DFT results

crystal; space group; case; theory; remark; result
Al3Ga2P5; Cm, #8; oxygen-for-phosphorus substitution (site 5 of 5), 1 out of 15; HLE16; -; "total spin magnetic moment of the cell 1.009 μB; max. atomic spin moment m_s 0.303 μB"
Zn2Ni9Ti; P4/mmm, #123; neutral zinc vacancy, calculated in a cell of 48 atoms; r²SCAN+rVV10; doubtful; total spin magnetic moment of the cell 12.63 μB
zircon-type lutetium vanadate; -; nickel-for-vanadium substitution, 1 out of 6; r²SCAN+rVV10; -; "total spin magnetic moment of the cell 3 μB; max. atomic spin moment m_s 1.467 μB"
tribarium silicate; I4/mcm, #140; sodium-for-barium substitution (10-fold site), 1 out of 12; r²SCAN+D3(BJ)-ATM; -; "total spin magnetic moment of the cell 1 μB; max. atomic spin moment m_s 0.248 μB"